Compound, Case, Functional, Remark, "Increase in I_IR per cell, reported as one line of the same peak amplitude [km/mol]"
2×1-reconstructed (100) face of silicon with one hydrogen atom chemisorbed on every dimer atom, "gain peak (mostly the symmetric stretch of H bonded to Ru and Si) in the infrared difference spectrum (after less before, reacting groups only, field normal to the surface, 20 cm-1 line width) of the step Si-H* + Ru(EtCp)(dmpd) → Si-Ru(EtCp)* + Hdmpd (dmpd = 2,4-dimethylpentadienyl), cell area 1.2 nm²", r2SCAN+rVV10, not checked against measurements; the product may have lower forms, 8.9
"SiO2(101) (α-cristobalite, 4.9 single silanols/nm²)", "gain peak (mostly the O-H stretch of hydrogen-bonded OH bonded to Si) in the infrared difference spectrum (after less before, reacting groups only, field normal to the surface, 20 cm-1 line width) of the step Hf-O-H* + Hf(NMe2)4 → Hf-O-Hf(NMe2)3* + HNMe2 (earlier: HfCl4 binds at O-H and loses Cl as HCl, then H2O replaces the grafted group's Cl with OH, releasing HCl (three times)), cell area 1.6 nm²", r2SCAN+rVV10, not checked against measurements; the product may have lower forms, 1200
a-InGaZnO4 surface at a coverage of 6.9 OH/nm², "gain peak (mostly the O-H stretch of hydrogen-bonded OH bonded to Ga and In) in the infrared difference spectrum (after less before, reacting groups only, field normal to the surface, 20 cm-1 line width) of the step O-H* + TiCl4 → O-TiCl3* + HCl, cell area 1.2 nm²", r2SCAN+rVV10, "not checked against measurements; one small patch, and a learned potential made the glass; the product may have lower forms", 38
bare Ru(0001), "gain peak (mostly the bend of CH bonded to two C and O) in the infrared difference spectrum (after less before, reacting groups only, field normal to the surface, 20 cm-1 line width) of the step AlMe2(OiPr) → AlMe(OiPr)* + Me*, 1.0 nm² cell", r2SCAN+rVV10, not checked against measurements; the product may have lower forms, 3.3